DD-PBE0 on HSE06 geometries run on monoclinic HfO₂ (#14), defect pair of substitutional calcium on the hafnium site and substitutional titanium on the hafnium site, charge -1, spin 1/2, about C1 symmetry, nucleus: Hf with 7 O at 2.02 to 2.28 Å, 2.15 Å from the atom with the most spin (remark: this charge is never the stable one) finished: net spin on the atom (in its Voronoi cell) = -0.002 electrons
optB88-vdW on rev-vdW-DF2 geometries run on α-Al₂O₃(1-102) (hydroxylated, terminal OH 4.1/nm², bridging OH 4.1/nm²), ordered monolayer of the aminosilane C8H21NSi (O-H* + R-SiMe2(NMe2) → O-SiMe2R* + HNMe2, R = butyl) (remark: this kind of calculation missed its lab check) finished: packing density with the lowest energy per molecule (out of 2.05 and 2.74) = 2.05 molecules/nm²
DD-PBE0 on HSE06 geometries run on ordered Hf₀.₅Zr₀.₅O₂ (#7), defect pair of substitutional tungsten on the hafnium site and substitutional yttrium on the zirconium site, polar orthorhombic phase, Hf and Zr in alternate (001) planes, charge -1, spin 1, about C1 symmetry, nucleus: W with 7 O at 1.96 to 2.28 Å, part of the defect and with the most spin (remark: transition-metal guests' couplings missed their lab check; the orbital term is left out, and may be large; the isotropic part lacks core polarization) finished: axial ¹⁸³W hyperfine coupling b (A∥ = a + 2b) = 9.68 MHz
r²SCAN run on Cu (#225), interstitial H paired with Rh substituting for Cu, 108-site supercell, pair separation 3.18 Å, 3 common host neighbors, H coordinated by 6 Cu (remark: not checked against measurements) finished: binding energy (positive if they attract) = -0.041 eV
r2SCAN+rVV10 run on hydroxylated monoclinic ZrO2(001), with 7.5 bridging OH per nm², C atom (in C5H7O2; bonded to 3 H and C; one of 2 alike) of reacted acetylacetone (enol) (split into C5H7O2 (on Zr) and H (on O)), coverage 0.93 per nm² (remark: other products may be lower) finished: bond length C-H = 1.09 Å, bond length C-C = 1.50 Å, height above the adsorbate-free surface's top heavy atom = 2.3 Å
r2SCAN on HSE06 geometries run on 4H-SiC (P63mc), As on Si's site next to B on C's site, 4H polytype, charge +1, spin 1/2, on the quasi-cubic site of C and the quasi-cubic site of Si, about C1 symmetry, nucleus: B with 3 Si at 1.93 to 2.00 Å and 1 As at 1.94 Å, part of the defect and with the most spin (remark: probably depends on the cell's size; in a test radical the isotropic part was over 25% off the all-electron value) finished: isotropic ¹¹B hyperfine coupling a = 27.5 MHz, axial ¹¹B hyperfine coupling b (A∥ = a + 2b) = 18.4 MHz
r2SCAN+rVV10 run on Mg3CdTe4 (P-43m), Bi on Mg's site, an ordered alloy finished: Bader charge of the Bi atom (defect charge +1) = 0.82 e, Bader charge of the Bi atom (defect charge 0) = 0.54 e, Bader charge of the Bi atom (defect charge -1) = 0.07 e
PBE0-D3(BJ) on r2SCAN+rVV10 geometries run on BPSG dielectric containing three boron and two phosphorus atoms per 14 silicon atoms (represented by Si₂₈B₆P₄O₇₅), reaction B-O + H2S → B-SH + H-O of one molecule with one B-O bond, attack on the B of one BO3 unit, at a 1.36 Å bond selected for a low-lying product, leaving O shared by 1 B and 1 Si at an angle of 149° (remark: the same calculation in r2SCAN+rVV10 missed its lab check on reaction energies; the glass is a bond-switching model; other bonds change too) finished: reaction energy (from the free gas and the empty glass, negative if favourable) = -0.13 eV
HISS run on F on O's site in amorphous InGaZnO4, at an O site originally bonded to Ga at 1.85 Å, Ga at 1.86 Å, Zn at 2.11 Å (remark: a learned potential made the glass; not checked against measurements; one site in one model) finished: Fermi level, counted upwards from the conduction band minimum, at which the ion takes two electrons and parts into a neutral O vacancy and a distant ion (charge +1) = 0.23 eV
RPBE + transition-state theory with a kT/h prefactor run on regular Zr-O bond near the interface of an orthorhombic Hf₀.₅Zr₀.₅O₂(100) film on amorphous SiO₂, 0.6 Å into the orthorhombic Hf0.5Zr0.5O2 from interface 1, total charge 0, reaction: Zr-O + H2O → Zr-OH + H-O (remark: one path at one site in one model; a route with other bond changes is lower; not checked against measurements) finished: log10 of the zero-point-corrected reverse rate per second (at 125 °C) = 7.1, log10 of the zero-point-corrected reverse rate per second (at 400 °C) = 9.7
rev-vdW-DF2 run on Pt(CH₂CHCH₂)(CH₂CHCH) on the (111) surface of platinum finished: net Bader charge on the adsorbate = 0.22 e, work function change on adsorption (one adsorbate per 1.29 nm²) = -1.25 eV, highest harmonic wavenumber of the adsorbate = 3114 cm-1
ωB97M-V//r2SCAN+rVV10 run on SiH₂I₂ on clean GaN(10-10), adsorbed without dissociation, 1.01/nm² (remark: not checked against measurements; at best metastable, as a reacted form is lower in r2SCAN+rVV10) finished: adsorption energy (negative if bound) = -1.08 eV
rev-vdW-DF2//r2SCAN+rVV10 run on hydroxylated α-cristobalite SiO₂(101) (4.9 OH/nm², single silanols), etch step (*O)ZrF3 + H2O(g) → *OH + ZrF3(OH)(g) (H2O breaking the last Zr-O back bond; once the site has reacted with 2 HF; Zr in place of the reacting Si atom; the site also has a dative bond to *OH), 1.63 nm² surface cell (remark: r2SCAN+rVV10 missed its lab check on barriers; in some methods the barrier is that of a needless saddle; the saddle may be that of another motion) finished: transition-state energy (relative to the separated reactants) = 0.67 eV, reverse barrier (from the adsorbed state) = 1.56 eV, overall barrier (largest rise from any state to a later one, desorption included) = 2.07 eV
RPBE on rescaled rev-vdW-DF2 geometries run on Ru(10-11) with one Ru atom 0.3 Å below the surface replaced by As (remark: the same calculation in rev-vdW-DF2 missed its lab check on pure metals) finished: substitution energy (As taken from gaseous AsH3 minus 3/2 H2, Ru returned to solid Ru) = -1.58 eV, segregation energy (from the like site 4.4 Å deep, negative if this site is favored) = -2.01 eV
r²SCAN run on hexagonal BN, substitutional aluminum on the boron site, spin state with total moment 0 μB for defect charge 0 and 1 μB for defect charge -1 (remark: one charge is never the lowest (negative U); this method missed its lab check) finished: transition level above valence band (0/-1) = 4.56 eV, transition level below conduction band (0/-1) = 0.22 eV
harmonic transition-state theory on rev-vdW-DF2 run on reaction Ni(CH2CHCH2)(Cp)* → Ni(CH2CHCH)(Cp)* + H* on Si-terminated NiSi2(111) precovered with 5.2 CH2CHCH2 per nm², surface cell area 1.15 nm² (remark: this method missed its lab check on clean surfaces' barriers; the layer has a lower arrangement that the search missed; the surface itself rearranges; counts from the reactant's rearranged layer; the top may be too high, as its layer is in a higher form than the reactant's; the search may have missed a lower arrangement of the layer; may be too fast, as any rise to the separated fragments isn't counted) finished: log10 of the reaction probability per collision from the gas (300 °C, if the layer doesn't block it) = -15.9
HSE run on diamond cubic Si (#227), defect pair of a substitutional aluminum dopant and a silicon vacancy, ground-state configuration in each charge state (remark: the spin is unsure) finished: lowest principal value of the elastic dipole (positive if it expands the crystal) (charge -1, Fermi level at the valence band top) = -23.7 eV, middle principal value of the elastic dipole (positive if it expands the crystal) (charge -1, Fermi level at the valence band top) = -6.6 eV, highest principal value of the elastic dipole (positive if it expands the crystal) (charge -1, Fermi level at the valence band top) = -6.6 eV
HSE run on ordered Mg₀.₂₅Zn₀.₇₅Se (#215), substitutional rhenium on the zinc site, chemically ordered alloy finished: lowest stable charge = 0.00 e
BEEF-vdW on rev-vdW-DF2 geometries run on clean TiC(100) surface, ordered monolayer of the thiol C18H38S (R-SH → RS* + ½ H2, R = octadecyl), 1-molecule cell, 5.36 molecules/nm² (remark: not checked against measurements) finished: reaction energy per molecule (from the uncoated surface and the gas, negative if favourable) = -1.31 eV, work function of the uncoated surface = 4.64 eV
r²SCAN run on vacancy-compensated P42/nmc HfO₂ with 6.25 cation% La and 1.56% of the O sites empty (dopants filling adjacent cation layers in sequence, layer normal along c of the polar phase), Hf₃₀La₂O₆₃ periodic cell, no epitaxial constraint, relaxed lattice (remark: not checked against measurements; the tetragonal cell is distorted, and is tetragonal only on average) finished: mean optical permittivity = 4.71
ωB97X-D3(BJ) run on reactant complex of the gas-phase protolysis Mo((CH3)3CN)2(N(CH3)2)2 + CH3OH → Mo((CH3)3CN)2(N(CH3)2)(CH3O) + HN(CH3)2, multiplicity: singlet finished: H-N distance (bond that the reaction forms) = 2.00 Å, H-N Mayer bond order (bond that the reaction forms) = 0.03
PBEsol on HSE06 geometries run on wurtzite AlN (#186), defect pair of substitutional gallium on the aluminum site and interstitial nitrogen, charge +2, spin 1/2, about C1 symmetry, nucleus: Al with 4 N at 1.83 to 1.95 Å, 2.79 Å from the atom with the most spin finished: quadrupole coupling eQVzz/h of ²⁷Al = 16.8 MHz, net spin on the atom (in its Voronoi cell) = 0.036 electrons
r²SCAN run on amorphous In-Ga-Zn oxide (In:Ga:Zn = 5:1:3), Zn atom (neighbours O at 1.87, 1.87 and 1.98 Å; nearest metal In at 3.12 Å; 2.34 Å from the defect) at an O vacancy (charge +2; the missing O was bonded to 1 In and 3 Zn; nearest metals Zn at 2.2 Å, In at 2.2 Å, Zn at 2.3 Å, Zn at 2.3 Å and In at 2.8 Å) (remark: not checked against measurements; a learned potential made the glass; without the cell's charged background, about 0.2 eV higher per unit of positive charge; with the core hole its sign may differ) finished: initial-state Zn 1s binding-energy shift (relative to its element's mean in the defect-free film) = 0.71 eV, initial-state Zn 1s binding-energy shift (relative to the same atom without the defect) = 0.82 eV
r2SCAN on r2SCAN+rVV10 geometries run on adsorbate-free Mo(110), C atom (in CH3Al; bonded to 3 H and Al) of reacted AlMeCl2 (split into CH3Al (on Mo) and 2 × Cl (on Mo)), at a coverage of 0.89/nm² (remark: other products may be lower; a charge-transfer final state, so the main line may lie higher) finished: Bader charge of C (with the core hole, counting its charge) = -1.38 e, adsorbate's gain of Bader electrons with the core hole (which overstates the charge transfer) = 0.91
r²SCAN run on amorphous In-Ga oxide (In:Ga = 1:1), Ga atom (bonded to 4 O; 3.79 Å from the defect) at interstitial H (charge +1; as a hydroxyl; nearest metals In at 2.5 Å, In at 2.6 Å, In at 2.7 Å, Ga at 2.8 Å and Ga at 2.8 Å) (remark: such values missed their lab check; a learned potential made the glass; includes a lasting rearrangement of the glass) finished: quadrupole coupling C_Q of ⁷¹Ga = -17.7 MHz, field-gradient asymmetry η = 0.64
r2SCAN ΔSCF on r2SCAN+rVV10 geometries run on chlorinated rutile TiO2(110), with 2.6 terminal Cl and 2.6 bridging Cl per nm², surface Ti atom (bonded to 5 O, and to S of the adsorbate; 2.6 Å below the adsorbate-free surface's top heavy atom) beside intact adsorbed EtSH, at a coverage of 0.87/nm² (remark: its lab check passed, but had no case like this; the substrate's Ti line converged slowly; less sure for a transition metal in a compound) finished: initial-state part of the Ti 2p3/2 shift (relative to the substrate's own line) = -0.10 eV
rev-vdW-DF2 run on the reaction SiCl2N(C(CH3)(NCH3))(CH3)* → Me-amd* + SiCl2* on Co/Si-terminated CoSi2(110), Me-amd: N,N'-dimethylacetamidinate (remark: not checked against measurements) finished: reaction energy (each species adsorbed separately) = 0.00 eV
harmonic transition-state theory on optB88-vdW//rev-vdW-DF2 run on surface reaction AlH(CH₃)₂(ads) → Al(CH₃)₂(ads) + H(ads) on Al/Rh-terminated RhAl(110) initially covered with CH₃ at 7.9 per nm², surface cell area 1.01 nm² (remark: the same calculation in rev-vdW-DF2 missed its lab check on clean surfaces' barriers; the surface itself rearranges; the layer rearranges into a higher form than its reference, and a lower one may exist) finished: log10 of the forward rate constant in s⁻¹ (200 °C) = 7.6, log10 of the forward rate constant in s⁻¹ (300 °C) = 8.1, log10 of the forward rate constant in s⁻¹ (400 °C) = 8.5, log10 of the backward rate constant in s⁻¹ (300 °C, per site at unit coverages) = 9.7
rev-vdW-DF2 run on the reaction CNH2* → NH2* + C* on Al/Ru-terminated RuAl(110) (remark: this method missed its lab check) finished: activation barrier from the adsorbed reactant = 1.24 eV
transition-state theory on r2SCAN+rVV10 run on bare A face of GaAs(111) reconstructed with 2×2 periodicity, reaction Si2H6(g) → SiH3* + SiH3* (dissociative adsorption; SiH3 goes to the Ga atom and SiH3 to the As atom) at two bonded surface atoms (bare Ga and bare As), 1.66 nm² surface cell (remark: this method missed its lab check on barriers) finished: log10 of the rate of crossing the barrier in s⁻¹ (from the gas at 1 Torr, per free site, 400 °C) = -8.2, log10 of the rate of crossing the barrier in s⁻¹ (from the gas at 1 Torr, per free site, 550 °C) = -6.4, log10 of the rate of crossing the barrier in s⁻¹ (from the gas at 1 Torr, per free site, 700 °C) = -5.1, log10 of the rate constant of crossing the barrier in s⁻¹ (from the adsorbed state, 400 °C) = -0.4, log10 of the rate constant of crossing the barrier in s⁻¹ (from the adsorbed state, 550 °C) = 1.8, log10 of the rate constant of crossing the barrier in s⁻¹ (from the adsorbed state, 700 °C) = 3.3
HSE06 on r2SCAN+rVV10 geometries run on Zr-doped wurtzite AlN with Zr on 6.25% of cation sites and charge-compensating vacancies on 2.08% of cation sites, film orientation (0001), biaxial strain +2%, one Al₄₄Zr₃N₄₈ SQS, switching path: uniform, via layered hexagonal (remark: not checked against measurements) finished: switching barrier = 198.3 meV per formula unit
r2SCAN+rVV10 run on polar Pca2_1 Hf₀.₅Zr₀.₅O₂(001) slab between the Ta faces of two TaN(111) electrodes shorted together, 8 cation planes thick, ordered alloy, rock-salt TaN strained to fit the film, abrupt single-domain model, polarization counted from cubic fluorite, with 1 O removed for each outermost cation at its top interface, polarized toward the top interface, at the interface that the polarization points toward (remark: not checked against measurements; an electrode reconstructed; the film reconstructed here) finished: distance from the film's outermost cations to the electrode's first plane = 2.51 Å, buckling of the electrode's first plane = 0.46 Å, Bader charge of the nearer half of the electrode = -4.13 e/nm²